crystal  space group  case  method  result  experiment
Ag2AlMg  Fm-3m, cubic  -  PET-OMat-S (machine-learned potential)  volume 17.3 Å³/atom  -
ordered Mg0.5Zn0.5O  P3m1, trigonal  ε_[0001] = +1.2%, uniaxial  PBE  mean transverse strain -0.357 %  -
CHfN6Zr6  Cm, monoclinic  -1.5% equibiaxial strain in (100)  PET-MAD-S 1.6 (machine-learned potential)  volume 11.9 Å³/atom  -
hexagonal diamond tin  P63/mmc, hexagonal  -  PBE  shear modulus (Hill average) 21.73 GPa; Young's modulus (Hill average) 53.90 GPa; elastic constant C11 66.43 GPa; elastic constant C12 21.80 GPa; elastic constant C13 14.51 GPa; elastic constant C33 76.98 GPa  Sn (body-centred tetragonal, I41/amd): Young's modulus = 55 GPa; Sn (tetragonal, I41/amd): shear modulus = 20.38 GPa (polycrystal)